compound, space group, functional, maximum sphere-projected spin moment [Bohr magnetons]
Mg4MnSe5, Cm, r2SCAN+rVV10, 4.29
Y6Mn2Ga, Immm, r2SCAN, 3.63